Calculated properties

r2SCAN+SOC predicts that a (11-20)-oriented Ba1 In2 Mg2 Sr2 surface (R-3m, rhombohedral) (10.4 Å film) has a theoretical energy band gap of 0.0 eV.

rVV10 predicts that AuTe2Br (P1) has a theoretical energy band gap of 0.0 eV.

DFT (r2SCAN) predicts that Cu8 Ir1 (I4/mmm, tetragonal) has a theoretical energy band gap of 0.0 eV.

HSEsol gives the (010) surface of BaLa5Sb6 (C2/m) (20.8 Å film) a theoretical energy band gap of 0.0 eV.

DFT (LDA) predicts that a (100)-oriented Au1 Nb2 surface (P4/nmm, tetragonal) (10.1 Å film) has a theoretical energy band gap of 0.0 eV.

HISS gives F4 Ir1 (Fdd2, orthorhombic) (remark: doubtful) a theoretical energy band gap of 2.8 eV.

hybrid DFT (HSE06) gives Zr3Pd3PtAs4 (Cm) a theoretical energy band gap of 1.0 eV.

hybrid DFT (HSE06) predicts that a (010)-oriented O2 Te1 surface (Fdd2, orthorhombic) (10.6 Å film) has a theoretical energy band gap of 4.6 eV. Experimentally, bulk O2 Te1 (amorphous) has an optical gap of 3.79 eV (bulk glass).